Simulation summary

| Crystal | Space group | System | Functional | Remark | Formation energy E_f [eV] |
|---|---|---|---|---|---|
| NbMo3 | P4/mmm | neutral Nb vacancy, 32-atom cell, Nb-rich | r²SCAN | - | 4.56 |
| AuBi5Ca8 | I-4, No. 82 | neutral Ca-site vacancy (VCa) (site 1 of 2), 28 atoms per supercell, pure elements as reference | r²SCAN | doubtful: it includes the strain energy of another functional's geometry | 2.81 |
| Ni3AgAl4 | P4/mmm | neutral Ni-on-Ag antisite, 32-atom cell, from the pure elements | PBEsol | - | -0.58 |
| AsLaPt | P63/mmc, No. 194 | neutral As-site vacancy (VAs), 36 atoms per supercell, pure elements as reference | r²SCAN | - | 3.50 |
| Zr6PdTe2 | P31m | neutral Pd-on-Zr antisite (12-fold site), 27-atom cell, from the pure elements | HSE06 | doubtful: it includes the strain energy of another functional's geometry | 0.22 |
| AgAlPdPt | P4mm, No. 99 | neutral Pd-on-Ag antisite defect (PdAg), 32 atoms per supercell, pure elements as reference | r²SCAN+SOC | - | 0.02 |
| HfS8Sn2Zr | I-4m2, No. 119 | neutral native Hf interstitial (Hf_{i}), 24 atoms per supercell, pure elements as reference | LAK | doubtful: it includes the strain energy of another functional's geometry | -0.36 |
| Cu10SrZr | Pmmm, No. 47 | neutral Cu-site vacancy (VCu) (site 2 of 5), 24 atoms per supercell, pure elements as reference | r²SCAN+rVV10 | - | 1.10 |
| Ni3AuSb8 | R-3 | neutral Sb-on-Au antisite, 48-atom cell, from the pure elements | PET-OMat-S (machine-learned potential) | - | 0.70 |
| Cu2GeSnY2 | P3m1, No. 156 | neutral Cu-site vacancy (VCu) (7-fold site), 24 atoms per supercell, pure elements as reference | HSE06 | doubtful: it includes the strain energy of another functional's geometry | 0.97 |
| La4Rh3 | I-43d, No. 220 | neutral Rh-on-La antisite defect (RhLa), 28-atom host supercell, La-rich regime | HSE06 | doubtful: it includes the strain energy of another functional's geometry | 3.65 |
| InGaPSb | Pmm2 | neutral In-on-Sb antisite (next to 4 In), 32-atom cell, from the pure elements | r²SCAN | - | 0.98 |